compound, system, method, remark, "layer-projected DOS at the Fermi energy, cation layer 1 [per eV per cation]", "layer-projected DOS at the Fermi energy, cation layer 2 [per eV per cation]", "layer-projected DOS at the Fermi energy, cation layer 3 [per eV per cation]", "layer-projected DOS at the Fermi energy, cation layer 4 [per eV per cation]", "layer-projected DOS at the Fermi energy, cation layer 5 [per eV per cation]", "layer-projected DOS at the Fermi energy, cation layer 6 [per eV per cation]"
short-circuited Rh(001)/KNbO3(001)/Rh(001) capacitor with a tetragonal P4mm film, "17 cation planes thick, ending in KO, fcc Rh strained to fit the film, abrupt single-domain model, planes counted from the interface that the polarization points away from", r2SCAN+rVV10, not checked against measurements, 0.048, 0.034, 0.00096, 0.0021, 3.1e-05, 0.00018
a shorted capacitor of wurtzite Al0.67Sc0.33N (0001) between Pt(111) electrodes, "8 cation planes thick, ordered alloy with zigzag chains of the rarer cation, fcc Pt strained to fit the film, abrupt single-domain model, with 1/3 N added for each outermost cation at its top interface, polarized away from the top interface, planes counted from the interface that the polarization points away from", r2SCAN+rVV10, not checked against measurements, 0.013, 0.0040, 0.00036, 0.00012, 0.00038, 0.00082